rev-vdW-DF2 predicts that the reaction CH3C(C)C* → CH3CC* + C* on Ru(0001) (remark: not checked against measurements) has a reaction energy E<sub>rxn</sub>, non-interacting separate adsorbates of -0.26 eV.